Calculated properties

## CH₃CCHCCH(a) → CH₂CCHCCH(a) + H(a) on IrAl(110)-Al/Ir
RPBE//rev-vdW-DF2 results
remark: not checked against measurements
reaction energy (each species adsorbed separately): 0.25 eV

## dissociation of adsorbed CH₃ into adsorbed CH₂ and H on Mo(110) with 7.1 preadsorbed CH₃ per nm², supercell area of 1.12 nm²
RPBE//rev-vdW-DF2 results
remark: not checked against measurements; the layer rearranges into a higher form than its reference, and a lower one may exist
reaction energy (each species adsorbed separately): -0.26 eV

## the reaction cyclo[CH2CH2CH2CH2CH2CH2]* → cyclo[CH2CH2CH2CH2CH2CH]* + H* on Ni(111)
optB88-vdW//rev-vdW-DF2 results
remark: not checked against measurements
reaction energy (each species adsorbed separately): 0.33 eV

## non-crystalline SiO₂ with 4.1 surface OH groups per square nanometer, reaction [C2H2N3]* + Hf(NMe2)4 → NMe2* + [C2H2N3]Hf(NMe2)3 (Hf(NMe2)4 = tetrakis(dimethylamido)hafnium) at a full inhibitor layer of 1,2,4-triazole (bound by triazole + OH* → C2H2N3* + H2O; 3.4 per nm²), surface cell area 1.45 nm²
optB88-vdW//r2SCAN+rVV10 results
remark: not checked against measurements; one patch of a glass that a learned potential made; the slab has a lower form
reaction energy (from the separated reactants to the adsorbed products): -1.99 eV
reaction energy (from the separated reactants to the separated products): -0.73 eV